Computed values

Calculations on CoRh2Pt intermetallic (space group P4/mmm, no. 123) with r2SCAN yield a mean atomic volume of 14 A^3/atom. Calculations on Ba2Sc2Sn2O (space group I4/mmm) with r2SCAN yield a magnitude of the O quadrupole coupling constant of 0.970 MHz and a position of the highest-frequency peak in the oxygen NQR spectrum of 0.291 MHz. With r²SCAN+rVV10, we obtain for S1 Se1 Sn1 (space group Pmn21, no. 31) a hole effective mass along a of 0.33 m0, a hole effective mass along c of 3.0 m0 and a hole effective mass along b of 4.5 m0. Calculations on MnH2C6O4S (space group C2/c, no. 15) with r²SCAN+rVV10 yield a maximum local spin magnetic moment μ_spin within a sphere of 4.13 μ_B.